Simulation summary

- CrNi4 (I4/m), (110) surface, 11.7 Å film: optB88-vdW density of states N(E) averaged over approximately EF ± 0.2 eV 1.421 states/eV per atom
- Ir3Cu2 (R-3m), (10-11) surface, 4.6 Å film: PBEsol (remark: doubtful: the cells may differ in a second way, such as a distortion that only some of them made, so their differences needn't come from the stated change) density of states N(E) averaged over approximately EF ± 0.2 eV 1.351 states/eV per atom
- Zr2Nb, (100) surface slab, about 8 Å thick, with Ta for the outermost Nb: r2SCAN density of states N(E) averaged over approximately EF ± 0.2 eV 1.360 states/eV per atom
- (110) HfPt2Au surface (P4/mmm), 7.3 Å film: PBEsol density of states N(E) averaged over approximately EF ± 0.2 eV 0.400 states/eV per atom
- Ba2GaSe (Cmcm): TASK density of states N(E) averaged over approximately EF ± 0.2 eV 0.456 states/eV per atom
- Pd5Sn, (110) surface slab, about 9 Å thick ({111} on the underlying cubic axes), with Pt for the outermost Pd: HSE06 density of states N(E) averaged over approximately EF ± 0.2 eV 0.479 states/eV per atom
- VCl3 (P-31m): rVV10 density of states N(E) averaged over approximately EF ± 0.2 eV 0.914 states/eV per atom, spin polarization near the Fermi level 100 %, largest local magnetic moment (spin contribution) 1.791 μ_B
- In8Sn (I4/mmm), (110) surface, 20.4 Å film: MS-B86bl (remark: doubtful) density of states N(E) averaged over approximately EF ± 0.2 eV 0.449 states/eV per atom
- Mg3La3PdAu2 (P-62m), (10-10) surface, 13.4 Å film: HSE06 density of states N(E) averaged over approximately EF ± 0.2 eV 0.770 states/eV per atom
- chromium monoboride (Cmcm): PBEsol density of states N(E) averaged over approximately EF ± 0.2 eV 0.664 states/eV per atom, average vF 3.432 10⁵ m/s
- BaAuGe (P-6m2): LDA density of states N(E) averaged over approximately EF ± 0.2 eV 0.831 states/eV per atom, average vF 3.643 10⁵ m/s
- MgYPt2, (110) film, about 7 Å thick, with Al for the outermost Mg: BEEF-vdW density of states N(E) averaged over approximately EF ± 0.2 eV 0.359 states/eV per atom
- AlBiS2 (R-3m): HISS density of states N(E) averaged over approximately EF ± 0.2 eV 0.098 states/eV per atom
- SrRu2SiP (I4mm): BEEF-vdW density of states N(E) averaged over approximately EF ± 0.2 eV 0.446 states/eV per atom
- YSc2Sb3 (I4/mmm), (100) surface, 8.4 Å film: HSE06 density of states N(E) averaged over approximately EF ± 0.2 eV 0.083 states/eV per atom
- (100) AgCu surface (P4/nmm), 5.7 Å film: r2SCAN+SOC density of states N(E) averaged over approximately EF ± 0.2 eV 0.309 states/eV per atom